formula & symmetry & theory & E_f [eV atom⁻¹] \\
\hline
hexagonal AlAg₃Cu₂ & P6̄2m & r2SCAN & 0.03 \\